First-principles data

We ran LAK on LuPt2Si2 (I4/mmm) (r2SCAN structure) and found that its resistivity–mean free path product for transport along a, constant-λ approximation is 12.7 ×10⁻¹⁶ Ω m², its c-axis ρ₀λ figure of merit in the constant-mean-free-path approximation is 9.29 ×10⁻¹⁶ Ω m² and its constant-mean-free-path ρλ (harmonic mean over the three principal axes) is 11.3 ×10⁻¹⁶ Ω m². When the reaction HfCp(NMe2)3 → HfCp(NMe2)3* (between the inhibitors; HfCp(NMe2)3 = (cyclopentadienyl)tris(dimethylamido)hafnium) at a full inhibitor layer of 1,3-dimethylimidazol-2-ylidene (bound by IMe + H* → C5H9N2*; 0.8 per nm²) on amorphous HfO2 with 6.7×10¹⁴ OH/cm² (1.19 nm² of surface per supercell) is calculated with optB88-vdW//r²SCAN+rVV10 (remark: not checked against measurements; one patch of a glass that a learned potential made), the reaction energy to the adsorbed products, relative to the separated reactants is -1.89 eV. When an O atom (bonded to 2 Ga and 1 Zn; 3.70 Å from the defect) at interstitial H (charge -1; as H on metal; nearest metals Zn at 1.7 Å, In at 2.0 Å, Zn at 2.1 Å, Ga at 2.7 Å and Ga at 3.4 Å) in InGaZnO4 (amorphous, quench rate = 270 K/ps) is calculated with DFT (r2SCAN) (remark: such values missed their lab check; a learned potential made the glass; usually not the lowest form at this charge), the ¹⁷O quadrupole coupling C_Q (eQV_zz/h) is 6.16 MHz and the asymmetry η_Q of the quadrupole coupling tensor is 0.33. When the gas-phase dissociation Si2H5 → SiH3SiH + H is calculated with r²SCAN-D4//ωB97X-D3(BJ) (remark: not checked against measurements), the dissociation energy at 0 K is 3.28 eV. We ran rev-vdW-DF2 on subsurface P_i in TiSi2(111) (C54 phase, Si termination) (axes a < b < c, 1.5 P atoms/nm², most stable site up to 2.15 Å deep) (remark: the clean surface is partly reconstructed; a host atom moved far off its site; metastable, as a structure with a displaced host atom lies over 1 eV lower) and found that its maximum host-atom displacement Δr_max is 1.43 Å and its E_strain(host) is 2.64 eV. When polar orthorhombic (Pca21) HfO2 with Si on 6.25% of the cation sites and uncompensated vacancies on 3.12% of the O sites (stress-free, one quasi-random Hf30Si2O62 cell, single domain, axis 1 the long one and 3 along the polarization as counted from fluorite) is calculated with hybrid DFT (HSE06) (remark: not checked against measurements), the e33 is -1.57 C m⁻², the e31 is -1.60 C m⁻², the e32 is -0.98 C m⁻², the e15 is -0.32 C m⁻² and the e24 is 0.79 C m⁻². We ran ωB97M(2)//PBE0-D3(BJ) on the gas-phase reaction Co(CO)2(NO)(NCMe) → Co(CO)(NO)(NCMe) + CO (NCMe: acetonitrile) (remark: this method missed its lab check; the functionals disagree widely) and found that its bond dissociation enthalpy at 298 K is 190.1 kJ mol⁻¹. We ran scalar-relativistic r²SCAN on an isolated neutral Li–Br atom pair (energetically lowest electronic state obtained) and found that its HOMO energy at 0.1 Å is -2.53 eV, its HOMO energy at 0.125 Å is -2.77 eV, its HOMO energy at 0.15 Å is -2.77 eV, its HOMO energy at 0.2 Å is -2.91 eV, its HOMO energy at 0.25 Å is -2.99 eV and its HOMO energy at 0.3 Å is -3.05 eV. We ran RPBE on a 6-atom Cu cluster on TiN(111), with a full layer of O in the places of the next N (unreacted with the surface) (remark: the same calculation in r2SCAN+rVV10 missed its lab check; an idealized termination; the flat form isn't level) and found that its energy of the heaped or upright form less the flat-lying form is -1.20 eV. We ran r²SCAN+rVV10 on atomic H adsorbed on bare β-Si3N4(0001) (coverage 0.67 per nm²) (remark: the surface is metastable, as it has a lower form) and found that its d_min(H_ads-N_surf) is 1.01 Å. When gaseous AlCl(NHMe)⁺ (cation of: chloro(methylamido)aluminium) is calculated with ωB97M-V//ωB97X-D3(BJ), the lowest-energy spin multiplicity is 1. When an In atom (bonded to 5 O; 2.76 Å from the defect) at an O vacancy holding two H (charge +2; as one H on metal and a hydroxyl; the missing O was bonded to 4 In; nearest metals In at 2.0 Å, In at 2.3 Å, In at 2.4 Å, In at 3.0 Å and In at 3.7 Å) in amorphous form of In2O3 is calculated with DFT (r2SCAN) (remark: such values missed their lab check, which had only other elements; a learned potential made the glass), the nuclear quadrupole interaction constant C_Q(¹¹⁵In) is -315 MHz and the asymmetry η_Q of the quadrupole coupling tensor is 0.61. When the reaction SiH3SiH2SiH2* → SiH2SiH2* + SiH3* on Si-terminated TiSi(210) (axes b < c < a) is calculated with harmonic transition-state theory on RPBE//rev-vdW-DF2 (remark: an adsorbate has partly split), the log10 k_fwd (s⁻¹) at 200 °C is 7.1, the log10 k_fwd (s⁻¹) at 300 °C is 8.2 and the log10 k_fwd (s⁻¹) at 400 °C is 8.9. When a surface O atom (bonded to Si, and to Hf of the adsorbate; 0.9 Å below the adsorbate-free surface's top heavy atom; one of 2 alike) beside reacted HfBr4 (split into Br3Hf (on O and Si) and Br (on Si)) on dried a-SiO2 with strained, exposed Si atoms and 1.4 free OH groups per nm² (surface coverage 0.69 nm⁻²) is calculated with r²SCAN+rVV10 (remark: one small patch, and a learned potential made the glass; the surface is metastable, as it has a lower form; other products may be lower), the O–Si bond length is 1.61 Å and the bond length between surface O and adsorbate Hf is 1.90 Å. When gaseous TiCpF2⁻ (triplet, anion of: (cyclopentadienyl)difluorotitanium) is calculated with PBE0-D3(BJ)//ωB97X-D3(BJ) (remark: the singlet is spin-contaminated, so the true gap may differ much; a ground state's spin is unsure), the singlet–triplet electronic energy gap (E_S − E_T) is 0.17 eV. We ran PBEsol on r²SCAN geometries on the model's only Al atom bonded to three O and two W in the amorphous Al2O3 in a stack of amorphous Al2O3 capacitor with W(110) electrodes and 6.2 excess O atoms per nm² (remark: atoms' shifts narrowly missed their lab check; one small model of the interface; the stack has a lower, rebuilt form; the shift's zero is unsure by a few tenths of an eV; the frozen core made Al's shifts 12% off in test molecules) and found that its initial-state Al 2p binding-energy shift (relative to the mean line 3 to 5.5 Å from the metal in the amorphous Al2O3) is -0.48 eV. When a HfO2(001) thin-film capacitor (polar Pca2_1 phase) with TaN(001) electrodes at zero bias (short circuit) (8 cation planes thick, rock-salt TaN strained to fit the film, abrupt single-domain model, polarization counted from cubic fluorite, at the interface that the polarization points away from) is calculated with r²SCAN+rVV10 (remark: not checked against measurements; the electrode is strained by up to 6.4%; an electrode reconstructed), the interfacial Hf–Ta contact density (Hf in the film, Ta in the electrode) is 17.2 per nm², the shortest Hf(film)–Ta(electrode) distance is 3.24 Å and the ⟨d⟩ of Hf(film)–Ta(electrode) contacts is 3.57 Å. When Hf0.5Zr0.5O2 in the tetragonal P42/nmc phase with 6.25% silicon substitution on the cation sublattice (in-plane cell vectors of the polar phase's (001) plane scaled by -2% biaxial strain, own orientation of lowest energy, one special quasi-random Hf15Zr15Si2O64 cell) is calculated with DFT (r2SCAN) (remark: the same calculation in r2SCAN+rVV10 missed its lab check; the tetragonal cell is distorted, and is tetragonal only on average), the energy relative to the polar o-phase (Pca2_1) film is -40.9 meV per formula unit. We ran LAK on r²SCAN geometries on an In atom (bonded to 6 O at 2.12 to 2.51 Å) in amorphous In-Ga-Zn-O (In:Ga:Zn = 5:1:3) (quenched structure 2, no defects) (remark: such values missed their lab check, which had only other elements; a learned potential made the glass) and found that its nuclear quadrupole interaction constant C_Q(¹¹⁵In) is -103 MHz. When an O vacancy near the interface of amorphous Al2O3 on β-Ga2O3(-201) (4.4 Å into the amorphous Al2O3 from interface 2, at a site bonded to 3 Al) is calculated with hybrid DFT (HSE06) (remark: one site in one model), the net spin moment, q = +1 is 1 μ_B, the shortest Al-Al distance across the vacancy in charge state +1 is 2.81 Å and the largest local magnetic moment by Hirshfeld analysis, on Al, charge state +1 is 0.32 μ_B. When CaPdIn (Pnma, no. 62) (relaxed using the r2SCAN functional, b the shortest axis and c the longest) is calculated with DFT-PBEsol, the specific Sharvin conductance, (001) plane is 0.352 ×10¹⁵ S/m², the specific Sharvin conductance, (100) plane is 0.398 ×10¹⁵ S/m², the specific Sharvin conductance, (010) plane is 0.547 ×10¹⁵ S/m², the specific Sharvin conductance, (110) plane is 0.542 ×10¹⁵ S/m², the specific Sharvin conductance, (101) plane is 0.388 ×10¹⁵ S/m² and the specific Sharvin conductance, (011) plane is 0.523 ×10¹⁵ S/m². When the reaction of [HfCl3(OH)(H2O)2] with H⁺ and Cl⁻ in water to give [HfCl4(H2O)2] and H2O is calculated with r²SCAN-D4/SMD//B3LYP-D4 with no outer waters and a literature proton hydration energy (remark: not checked against measurements, and ωB97M-V/SMD's mean absolute error on binding constants is 8.1 log units), the base-10 logarithm of the equilibrium constant at 25 °C is 4.6. When gaseous Mn(O2CH)⁻ (sextet, anion of: (formato)manganese) is calculated with ωB97X-D3(BJ), the zero-point vibrational energy is 0.613 eV, the lowest harmonic vibrational frequency is 72 cm^-1 and the highest harmonic frequency is 2890 cm^-1. When rutile TiO2 with 2 Al_Ti and 1 V_O per 16-f.u. cell (lowest arrangement found, stress-free, space group Fmm2, the ideal rutile cell's axes a ≤ b) is calculated with PBEsol on r²SCAN+rVV10 geometries (remark: not checked against measurements), the average Born effective charge of O along the a axis is -2.73 e, the mean Born charge of oxygen in the b direction is -2.73 e and the average c-axis Born charge of oxygen is -3.44 e. We ran detailed balance with unit sticking on optB88-vdW//rev-vdW-DF2 on cyclo-CH2CH2CH2CH2CH2 adsorbed on Ir(211) (remark: the same calculation in rev-vdW-DF2 missed its lab check on binding energies) and found that its base-10 logarithm of the desorption rate constant in s⁻¹ at 200 °C is 7.3, its base-10 logarithm of the desorption rate constant in s⁻¹ at 300 °C is 8.8 and its base-10 logarithm of the desorption rate constant in s⁻¹ at 400 °C is 9.8. We ran PBE0-D3(BJ)//ωB97X-D3(BJ) on the gas-phase dissociation NClBr2 → NClBr + Br (remark: not checked against measurements) and found that its dissociation energy at 0 K is 1.00 eV. When the reaction ZrOI(g) + e⁻ → ZrO⁺(g) + I(g) + 2e⁻ is calculated with ωB97M-V//ωB97X-D3(BJ) (remark: not checked against measurements), the thermochemical reaction threshold ΔE(0 K) is 9.98 eV. When H segregant at the Ti-terminated Al(111)/TiN(111) coincidence interface (areal solute density 1/0.90 nm⁻², commensurate 13:12 surface cells, θ = 16.1°, ε(TiN) = -1.7%, -1.7%) is calculated with DFT (r2SCAN) (remark: this method missed its lab check; an idealized interface, with no sites tried inside the TiN; the fracture surfaces are metastable; the conductor would break within itself first), the Rice-Wang change in cleavage work per impurity atom (negative when embrittling), impurity left on the Al side of the cleaved interface is -0.18 eV and the change in work of separation per unit area (solute on the Al fracture surface) is -0.03 J m-2. We ran r²SCAN with semicore states on a Zn atom (bonded to 4 O at 1.89 to 2.03 Å) (the lower in coupling of 2 such) in amorphous In-Ga-Zn-O (In:Ga:Zn = 1:3:6) (quenched structure 3, no defects) (remark: such values missed their lab check; a learned potential made the glass) and found that its ⁶⁷Zn C_Q is -22.9 MHz. When the gas-phase dissociative ionization e⁻ + CH2SiMe3 → SiMe3⁺ + CH2 + 2 e⁻ (parent molecule: trimethylsilylmethyl radical) is calculated with PBE0-D3(BJ)//ωB97X-D3(BJ) (remark: not checked against measurements), the thermochemical reaction threshold ΔE(0 K) is 10.48 eV. When an isolated neutral V–Ge atom pair (vs. E_cm, classical scattering on the repulsive part of V(r), lowest state found) is calculated with scalar-relativistic MP2 (remark: not checked against measurements; less sure, as one determinant describes the pair poorly), the momentum-transport cross section for collisions at 100 eV is 3.65 Å², the momentum-transport cross section for collisions at 300 eV is 2.22 Å², the momentum-transport cross section for collisions at 1000 eV is 1.12 Å² and the momentum-transport cross section for collisions at 3000 eV is 0.574 Å². We ran r²SCAN-D4//ωB97X-D3(BJ) on gaseous GeEt3Cl (name: chlorotriethylgermane) (remark: not checked against measurements; the ion is at best metastable) and found that its anion VDE is 1.94 eV.